Simulation summary

Formula & Space group & Functional & Result \\
\hline
rhombohedral C$_9$H$_{27}$Ge$_4$ & R$\bar{3}$ & r2SCAN+rVV10 & electrons per atom (filled shells, Ge 4s) 1.1; band centre from the valence band top (filled shells, Ge 4s) -7.84 eV; electrons per atom (filled shells, Ge 4p) 2.3; electrons per atom (filled shells, C 2p) 3.6; band centre from the valence band top (filled shells, C 2p) -3.95 eV; electrons per atom (filled shells, H 1s) 0.7 \\
Rh4AlSi3 & R3 & r2SCAN meta-GGA & electrons per atom (filled shells, Rh 4d) 8.4; band centre from the Fermi level (filled shells, Rh 4d) -3.29 eV; electrons per atom (filled shells, Al 3p) 2.1; band centre from the Fermi level (filled shells, Al 3p) -4.73 eV; electrons per atom (filled shells, Si 3p) 2.6; band centre from the Fermi level (filled shells, Si 3p) -4.80 eV \\
monoclinic La$_6$Pd$_2$PtN & P2$_1$/c & r2SCAN meta-GGA & electrons per atom (filled shells, Pt 5d) 8.9; band centre from the Fermi level (filled shells, Pt 5d) -3.88 eV; electrons per atom (filled shells, N 2p) 3.9; band centre from the Fermi level (filled shells, N 2p) -3.02 eV \\
orthorhombic FrCuMgSe$_2$ & Cmme & r2SCAN+rVV10 & electrons per atom (filled shells, Cu 3d) 9.8; band centre from the valence band top (filled shells, Cu 3d) -1.20 eV; electrons per atom (filled shells, Se 4p) 5.2; band centre from the valence band top (filled shells, Se 4p) -2.24 eV \\
rhombohedral HgHfSe$_2$ & R$\bar{3}$m & r2SCAN+rVV10 & electrons per atom (filled shells, Hg 5d) 10; band centre from the valence band top (filled shells, Hg 5d) -4.91 eV; electrons per atom (filled shells, Hf 5d) 2.7; electrons per atom (filled shells, Se 4p) 4.5; band centre from the valence band top (filled shells, Se 4p) -2.84 eV \\
ULa2S5 & Pnma & r2SCAN meta-GGA & electrons per atom (filled shells, La 5d) 1.7; electrons per atom (filled shells, La 4f) 0.2; band centre from the valence band top (filled shells, La 4f) -2.49 eV; electrons per atom (filled shells, U 6d) 2.3; electrons per atom (filled shells, U 5f) 2.8; band centre from the valence band top (filled shells, U 5f) -1.01 eV \\
tetragonal LaYbSn & I4/mmm & r2SCAN meta-GGA & electrons per atom (filled shells, Yb 4f) 13.8; band centre from the Fermi level (filled shells, Yb 4f) -0.34 eV; electrons per atom (filled shells, Sn 5s) 1.3; band centre from the Fermi level (filled shells, Sn 5s) -7.09 eV; electrons per atom (filled shells, Sn 5p) 3.0; band centre from the Fermi level (filled shells, Sn 5p) -1.67 eV \\
hexagonal Mg$_3$Ir$_3$CuGa$_2$ & P$\bar{6}$2m & r2SCAN meta-GGA & electrons per atom (filled shells, Ir 5d) 8.4; band centre from the Fermi level (filled shells, Ir 5d) -2.61 eV; electrons per atom (filled shells, Cu 3d) 9.8; band centre from the Fermi level (filled shells, Cu 3d) -3.33 eV; electrons per atom (filled shells, Ga 4s) 1.2; band centre from the Fermi level (filled shells, Ga 4s) -7.62 eV \\
tetragonal La$_2$RuIr$_3$Si$_4$ & P$\bar{4}$m2 & r2SCAN meta-GGA & electrons per atom (filled shells, La 5d) 2.2; band centre from the Fermi level (filled shells, La 5d) -3.08 eV; electrons per atom (filled shells, La 4f) 0.2; band centre from the Fermi level (filled shells, La 4f) -2.33 eV; electrons per atom (filled shells, Ru 4d) 7.5; band centre from the Fermi level (filled shells, Ru 4d) -2.67 eV \\
orthorhombic vanadium trioxide (V$_2$O$_3$) & Iba2 & r2SCAN+U & electrons per atom (filled shells, V 3d) 3.1; band centre from the valence band top (filled shells, V 3d) -2.52 eV; electrons per atom (filled shells, O 2p) 5.0; band centre from the valence band top (filled shells, O 2p) -4.69 eV \\
monoclinic C$_{15}$H$_{14}$FNO$_2$ & C2 & r2SCAN+rVV10 & electrons per atom (filled shells, C 2p) 2.8; band centre from the valence band top (filled shells, C 2p) -5.42 eV; electrons per atom (filled shells, H 1s) 0.7; band centre from the valence band top (filled shells, H 1s) -6.15 eV; electrons per atom (filled shells, O 2p) 4.4; band centre from the valence band top (filled shells, O 2p) -5.01 eV \\
trigonal Nb$_3$SeI$_6$Br & P3m1 & r2SCAN+rVV10 & electrons per atom (filled shells, Nb 4d) 4.1; band centre from the valence band top (filled shells, Nb 4d) -2.16 eV; electrons per atom (filled shells, Se 4p) 4.3; band centre from the valence band top (filled shells, Se 4p) -2.95 eV; electrons per atom (filled shells, I 5p) 5.1; band centre from the valence band top (filled shells, I 5p) -2.92 eV \\
rhombohedral Ca$_3$Au$_4$In & R$\bar{3}$m & r2SCAN meta-GGA & electrons per atom (filled shells, Au 5d) 9.8; band centre from the Fermi level (filled shells, Au 5d) -4.62 eV; electrons per atom (filled shells, In 5s) 1.6; band centre from the Fermi level (filled shells, In 5s) -5.19 eV; electrons per atom (filled shells, In 5p) 2.7; band centre from the Fermi level (filled shells, In 5p) -2.67 eV \\
monoclinic Ba(IO$_3$)$_2$·H$_2$O & C2/c & r2SCAN meta-GGA & electrons per atom (filled shells, Ba 5p) 6.0; band centre from the valence band top (filled shells, Ba 5p) -9.50 eV; electrons per atom (filled shells, H 1s) 0.4; band centre from the valence band top (filled shells, H 1s) -6.35 eV; electrons per atom (filled shells, I 5p) 2.3; band centre from the valence band top (filled shells, I 5p) -4.52 eV \\
monoclinic Zn$_2$Si$_2$SbAs$_3$ & C2 & r2SCAN meta-GGA & electrons per atom (filled shells, Zn 3d) 10; band centre from the valence band top (filled shells, Zn 3d) -7.11 eV; electrons per atom (filled shells, Si 3p) 2.5; electrons per atom (filled shells, Sb 5s) 1.6; band centre from the valence band top (filled shells, Sb 5s) -9.32 eV; electrons per atom (filled shells, Sb 5p) 3.8 \\
C2H4O2N2 & P21/c & r2SCAN+rVV10 & electrons per atom (filled shells, C 2p) 2.1; band centre from the valence band top (filled shells, C 2p) -6.35 eV; electrons per atom (filled shells, H 1s) 0.6; band centre from the valence band top (filled shells, H 1s) -7.43 eV; electrons per atom (filled shells, O 2p) 4.7; band centre from the valence band top (filled shells, O 2p) -3.40 eV \\